First-principles data

With r²SCAN+rVV10, we obtain for Sb₂OSe₂ (C2/m) a net magnetization of 0.00 μ_B/atom. Calculations on Pb₃SnGe₄Te₈ (Cm) with r²SCAN+rVV10 yield a net magnetization of 0.00 μ_B/atom. Calculations on Ti₂CdN (P6₃/mmc) with r²SCAN yield a net magnetization of 0.00 μ_B/atom. With r²SCAN+rVV10, we obtain for Ga3OCl5 (P-1) a net magnetization of 0.00 μ_B/atom. Calculations on TlYTe₂ (R-3m) with r²SCAN yield a net magnetization of 0.00 μ_B/atom. Calculations on Sc3FeC4 (Immm) with r²SCAN yield a net magnetization of 0.00 μ_B/atom. Calculations on Rb₆Si₈O₁₉ (C2) with r²SCAN yield a net magnetization of 0.00 μ_B/atom. With r²SCAN, we obtain for Ba₃ScN₃ (Pnma) a net magnetization of 0.00 μ_B/atom.